- Ca2Ni2Zn(100) in Immm, 8.2 Å film: HSE06 (remark: doubtful: it includes the strain energy of another functional's geometry) surface formation energy 0.92 J/m^2
- Mg2CuInS4(100) in I-42m, 5.6 Å film: PBEsol surface formation energy 1.04 J/m^2
- IrNi in R-3m, (10-10) surface, 4.6 Å film: r2SCAN+rVV10 (remark: doubtful: it includes the strain energy of another functional's geometry) surface formation energy 3.13 J/m^2
- AgZnInTe3(010) in Cm, 8.9 Å film: vdW-DF3-opt1 (remark: doubtful: it includes the strain energy of another functional's geometry) surface formation energy 0.36 J/m^2
- Pt3Al2(0001) in P63/mmc, 19.4 Å film: r2SCAN+SOC (remark: doubtful: it includes the strain energy of another functional's geometry) surface formation energy 1.15 J/m^2
- hexagonal Ti3Sn(0001), 9.4 Å film: PET-MAD-S 1.6 (machine-learned potential) surface formation energy 1.69 J/m^2
- Ni3AuBi8(0001) in R-3, 3.7 Å film: PBEsol surface formation energy 0.48 J/m^2
- Ti2Ta2C3(001) in C2/m, 15.5 Å film: r2SCAN surface formation energy 2.39 J/m^2
- BeCdSe2(010) in Pmc21, 20.9 Å film: r2SCAN surface formation energy 0.45 J/m^2
- MgCdZnS3(100) in Imm2, 7.9 Å film: PET-OMat-S+D3(BJ) (machine-learned potential) surface formation energy 0.64 J/m^2
- AuAg8 in I4/mmm, (110) surface, 6.1 Å film: PET-OMat-S (machine-learned potential) surface formation energy 0.82 J/m^2
- lithium azide (LiN3) in C2/m, (010) facet, 9.9 Å film: optB86b-vdW (remark: doubtful: it includes the strain energy of another functional's geometry) surface formation energy 0.35 J/m^2